Computed values

* Ag2MgO4 (space group I4_1/a): r2SCAN magnetic moment 0.00 Bohr magnetons per atom
* Zn2ZrTe4 (space group R-3m): r2SCAN magnetic moment 0.00 Bohr magnetons per atom
* Pd3Pb3Bi4 (space group I422): r2SCAN+rVV10 magnetic moment 0.00 Bohr magnetons per atom
* K4ZnPdS4 (space group Pccm): r2SCAN magnetic moment 0.00 Bohr magnetons per atom
* Ac2TeSe (space group R-3m): r2SCAN+rVV10 magnetic moment 0.00 Bohr magnetons per atom
* Al2PI2Br (space group I-42d): r2SCAN magnetic moment 0.00 Bohr magnetons per atom
* Sr4Ru7Sb8 (space group C2/m): r2SCAN magnetic moment 0.00 Bohr magnetons per atom
* Ni3Ga4Ge3 (space group Im-3m): r2SCAN magnetic moment 0.00 Bohr magnetons per atom